perovskite BaTiO3 with 4 K on the Ba site and 4 Ta on the Ti site in 8 formula units, single SQS, unstressed, space group Cc (No. 9)
functional: r²SCAN+rVV10
remark: not checked against measurements
avg. bond distance for Ba: 2.816 Å
shortest bond distance involving barium: 2.712 Å
effective coordination number (ECoN) of Ba: 11.8
maximum atomic displacement of Ba relative to its ideal position: 0.12 Å
avg. bond distance for K: 2.839 Å
shortest bond distance involving potassium: 2.774 Å